DFT results

Ga on As's site near the interface of Al2O3 on cation-terminated In0.5Ga0.5As(001), 0.7 Å into the In0.5Ga0.5As from interface 2, the lower cation-terminated (001) face of In0.5Ga0.5As against Al2O3, at a site bonded to 2 Ga + 2 In by HSE06 (remark: one site in one model; one charge is only metastable; includes a wider rearrangement of the stack; the defect moves or rebonds away from this site; not converged with the cell's size; this method missed its lab check; includes rebonding) => vertical charge transition level above the In0.5Ga0.5As VBM (charge +1 → +2) 0.09 eV, reorganization energy in the final charge state, q = +1 → +2 0.55 eV, ΔQ = (Σ m_i ΔR_i²)^½ between charge states +2 and +1 7.0 amu^½ Å